Calculated properties

Calculations on a neutral Co antisite on the Au site (Co_{Au}) in ZrCo₄Au [F4̄3m, cubic] (24-atom cell) with PBEsol yield a density of states within about 0.4 eV of the Fermi level of 1.301 states/eV per atom, a spin polarisation near the Fermi level of -66.20 %, a net spin moment of the cell of 21.19 μB and a largest spin moment on one atom of 1.700 μB.
With HSE06, we obtain for a Hf substitutional on Zr (Hf_{Zr}) (8-fold site) in Zr₅GaSn₃ [P6₃/mcm, hexagonal] (1 in 20) a density of states within about 0.4 eV of the Fermi level of 0.499 states/eV per atom.